Calculated properties

| crystal | symmetry | system | functional | DOS near E_F (about ±0.4 eV) [states/eV per atom] |
|---|---|---|---|---|
| Zn11HfMg | P-1 | substitutional cadmium impurity at the zinc site (site 5 of 7), 1-in-22 replacement | HSE06 | 0.201 |